First-principles data

Co (P63/mmc), cleavage through a sheet of Bi on Co sites in the (0001) plane, 4.78 Bi per nm² or 1 per 4 primitive cells of the plane, neutral cell, cut between atomic planes 1.98 Å apart by PBEsol → maximum local magnetic moment at a rigid opening of 2.2 Å 1.79 μB, largest magnetic moment on any atom after complete rigid separation 1.79 μB